{"formula": "orthorhombic perovskite BaTiO3", "case": "Cs_{Ba}, +1% biaxial strain in the (001) plane, 1/6 doping", "xc": "PBE", "remark": "doubtful: it includes the strain energy of another functional's geometry", "ΔE_sub [eV]": 5.5}
{"formula": "ordered Ga0.5Al0.5", "sg": "R-3m, rhombohedral", "xc": "PBE", "unit-cell parameter a [Å]": 2.914, "length of lattice vector c [Å]": 14.39}